Computed values

At the rev-vdW-DF2 level, SiH4 on CoSi2(111), Si-terminated, precovered with iPr-dad (0.7 nm⁻²) (1.49 nm² cell, iPr-dad: 1,4-diisopropyl-1,4-diazabutadiene) shows a d_max(Si-H) within the adsorbate of 1.50 Å.